1. orthorhombic Ti2Nb2N3 (100) surface in Pmma: DFT (r2SCAN) surface formation energy 1.7 J/m2
2. tetragonal LiBaAl3N4 in P4_2/m: HSEsol enthalpy of formation -1.3 eV atom⁻¹